First-principles data

compound & case & method & remark & result \\
\hline
amorphous In-Ga mixed oxide with a molar In-to-Ga ratio of 1:2 & In atom (neighbours O at 2.11, 2.17 and 2.23 Å; H at 2.11 Å; nearest metal Ga at 3.19 Å; 2.07 Å from the defect) with the most spin in its sphere at an O vacancy holding one H (charge 0; as H on metal; the missing O was bonded to 1 In and 3 Ga; nearest metals Ga at 2.1 Å, In at 2.1 Å, Ga at 2.3 Å, Ga at 2.4 Å and Ga at 3.3 Å) & LAK on r2SCAN geometries & a learned potential made the glass; this form is never the stable one in HSE06 & s-like net spin within the atom's PAW radius 0.225 electrons; on-site p spin magnetisation within the PAW radius 0.083 electrons; atomic d spin population ρ$_d$ within the PAW radius -0.008 electrons \\
gas-phase dissociative ionization e⁻ + Hf(NMe2)2(OiPr) → Hf(NMe2)(OiPr) + NMe2⁺ + 2 e⁻ & - & ωB97M-V//ωB97X-D3(BJ) & not checked against measurements; a ground state's spin is unsure; the ion is taken intact, though it has a lower isomer & 0 K thermochemical limit for the reaction 12.46 eV \\
amorphous-phase InGaZnO$_4$ & O atom (of a hydroxyl; neighbours Ga at 1.91 Å (which has 5 O), In at 2.27 Å (6 O), In at 2.57 Å (6 O); H at 0.982 Å; 0.98 Å from the defect) at interstitial H (charge +1; as a hydroxyl; nearest metals Ga at 2.4 Å, In at 2.5 Å, In at 2.7 Å, In at 2.9 Å and In at 3.0 Å) & LAK ΔSCF on r2SCAN geometries & a learned potential made the glass; without the cell's charged background, about 0.2 eV higher per unit of positive charge & ΔBE(O 1s) relative to the O mean in the defect-free film 1.85 eV \\
amorphous Ga2O3 & Ga atom (bonded to 4 O; to 5 O without the defect; 3.61 Å from the defect) at an O vacancy holding one H (charge -1; as H on metal; the missing O was bonded to 3 Ga; nearest metals Ga at 1.1 Å, Ga at 1.6 Å, Ga at 2.5 Å, Ga at 3.1 Å and Ga at 3.4 Å) & DFT-r2SCAN & not checked against measurements; a learned potential made the glass; metals trap two of the electrons, and in HSE06 such forms are almost never as stable as charge +1; without the cell's charged background, about 0.2 eV higher per unit of positive charge; with the core hole its sign may differ & Ga 1s binding energy shift without final-state effects, relative to the Ga average in the defect-free film -0.10 eV; Ga 1s BE shift (initial state only, same atom, defective minus pristine) 0.00 eV \\
an antiparallel bilayer of ZrSe2 sliding from AbC AcB to AbC BaC stacking & sites lettered from the bottom, anions in capitals & r2SCAN+rVV10 & - & lattice constant (fixed at the monolayer value) 3.791 Å \\
the reaction MoO(OH)Br2* + H* → MoOBr2* + H2O* on Si-terminated tetragonal MoSi2(112) & - & harmonic transition-state theory on optB88-vdW//rev-vdW-DF2 & the same calculation in rev-vdW-DF2 missed its lab check on barriers; the surface itself rearranges; only an estimate, as no saddle converged; further bonds break past the saddle & 200 °C forward rate constant per site at unit coverages, log10(k/s⁻¹) 3.6; 300 °C forward rate constant per site at unit coverages, log10(k/s⁻¹) 5.4; 400 °C forward rate constant per site at unit coverages, log10(k/s⁻¹) 6.6; log10 k$_b$ (s⁻¹ per site, unit coverages) at 300 °C 12.2 \\
methylated amorphous SiO2 (a model of SiOCH), with 2.8 Si-CH3 and 1.4 OH per nm² & reaction O-H* + Ru(EtCp)(NC4H4) → O-Ru(EtCp)* + pyrrole (Ru(EtCp)(NC4H4) = (ethylcyclopentadienyl)(pyrrolyl)ruthenium) at a full inhibitor layer of (dimethylamino)trimethylsilane (bound by SiMe3(NMe2) + H* → SiC3H9* + C2H7N; 0.7 per nm²), 1.45 nm² cell & rev-vdW-DF2//r2SCAN+rVV10 & not checked against measurements; from a constrained structure, not a true saddle; one patch of a glass that a learned potential made; the slab may have a lower form; the true top may be higher & transition-state energy referenced to the reactants at infinite separation 0.51 eV; activation energy from the adsorbed state 1.12 eV; change in transition-state energy on inhibition, inhibited minus uninhibited, most favourable site on each surface 0.35 eV \\
Si–O bond cleavage in Si(OSiH$_3$)$_2$(OH)-OSiH$_3$ (a cluster model of SiO$_2$) by HF$_2$⁻ in aqueous solution & 3 further explicit waters, etchant at 1 mol/L, associative path & ωB97M-V/SMD//B3LYP-D4 & this method missed its lab check & G$_{rel}$ of the reactant complex (RC) at 25 °C, with the infinitely separated reactants set to zero 20.0 kJ mol⁻¹; G$_{rel}$ of the 1st TS (Si–F formation with 2-fold H transfer, 25 °C, separated reactants as reference) 44.5 kJ mol⁻¹; free energy of intermediate 1 (adduct) at 25 °C with respect to the separated reactants 31.3 kJ mol⁻¹; Gibbs free energy of the second transition state (H transfer) relative to the separated reactants at 25 °C 39.1 kJ mol⁻¹; Gibbs free energy of the second intermediate (adduct) relative to the separated reactants at 25 °C 35.6 kJ mol⁻¹; ΔG(separated reactants → Si-O cleavage TS3) at 25 °C 43.7 kJ mol⁻¹ \\